Simulation summary

When tetragonal Hf$_{3}$Pd$_{4}$Bi$_{2}$Sb$_{2}$ (space group I-42m) is calculated with r²SCAN, the electron eff. mass (ab plane) is 0.19 m₀ and the m$_{e}$*[001] is 0.91 m₀.